Computed values

compound, symmetry, case, functional, remark, result
H_fcc/Ru(0001) at θ_H = 1, -, "N atom (in a molecule with no bond to the surface; bonded to N and C) of intact adsorbed benzotriazole, surface coverage 0.99 nm⁻²", r2SCAN on r2SCAN+rVV10 geometries, "a charge-transfer final state, so the main line may lie higher", "Bader charge of N with the core hole (hole charge included) -0.76 e; ΔN_Bader of the adsorbate (core-hole state minus ground state, overestimates charge transfer) 0.60"
one Si atom replacing C in the vicinity of the Al2O3/4H-SiC(0001) interface, -, "Al2O3/4H-SiC(000-1) (C-face), interface 2, depth 0.5 Å in the 4H-SiC, coordinated by 1 O + 3 Si", HSE, one site in one model, "net magnetic moment (spin only) in charge state +1 1 μB; d_min of the Si atom (bond to O, q = +1) 1.622 Å; partial charge of the silicon atom from intrinsic atomic orbitals, charge state +1 0.52 e; maximum on-site spin moment from Hirshfeld partitioning, on Si, charge state +1 0.21 μB"
host Hf-O bond close to the interface of an amorphous HfO2 film on amorphous SiO2, -, "0.9 Å into the amorphous HfO2 from interface 2, total charge 0, reaction: Hf-O + H2 → Hf-H + H-O", RPBE, one path at one site in one model; the bonds that change differ from those named; not checked against measurements, Ea (forward) 1.25 eV; reverse energy barrier 0.70 eV; energy of the final state relative to the initial state 0.55 eV
magnesium oxide, Fm-3m, "Sn substitutional on Mg, spin magnetic moments of 1 and 0 μB in charge states +1 and 0, respectively", HSE, one charge is never the lowest (negative U); such values missed their lab check, emission bandwidth at 0 K for hole capture by a center of charge 0 0.75 eV
the product complex of the gas-phase protolysis PtF6 + CH3C(O)OH → Pt(CH3C(O)O)F5 + HF, -, triplet, PBE0-D3(BJ)//ωB97X-D3(BJ), not checked against measurements; strong spin-orbit coupling is left out, "H(298 K) − ΣH(free reactants, 298 K) -132.6 kJ mol⁻¹"
3C-SiC, F-43m, "Ni on Si's site, 3C polytype, charge 0, spin 1, about Cs symmetry, nucleus: Ni with 4 C at 1.95 to 1.96 Å, part of the defect and with the most spin", PBEsol on HSE06 geometries, "transition-metal guests' couplings missed their lab check; the orbital term is left out, and may be large", ⁶¹Ni anisotropic hyperfine coupling (A∥ − A_iso)/2 20.1 MHz
hydroxylated m-HfO2(-111) with terminal and bridging OH coverages of 2.3 and 2.3 nm⁻², -, "Cl atom (bonded to Hf of the surface; accepting an H bond from O) of reacted SiMeCl3 (split into CH3Cl2Si (on Hf and O) and Cl (on Hf)), surface coverage 0.76 nm⁻²", HSE06 ΔSCF on r2SCAN+rVV10 geometries, "its lab check passed, but had no case like this; other products may be lower", "Cl 2p3/2 core ionization energy (relative to the vacuum level of the surface with no adsorbate, calibrated using one experimental peak) 202.87 eV"
As_Ga near the Al2O3/In0.5Ga0.5As(110) interface, -, "interface 2 (lower In0.5Ga0.5As (110) vs Al2O3), 5.0 Å into In0.5Ga0.5As, site with 4 As bonds", HSE, one site in one model; this method missed its lab check, "vertical trap level above EV of In0.5Ga0.5As, charge state +1 → 0 0.57 eV; E_rel (q: +1 → 0, after the vertical transition) 0.16 eV; vertical trap level above EV of In0.5Ga0.5As, charge state 0 → +1 0.25 eV; E_rel (q: 0 → +1, after the vertical transition) 0.16 eV; configuration-coordinate difference ΔQ between the +1 and 0 charge states 2.9 amu^½ Å"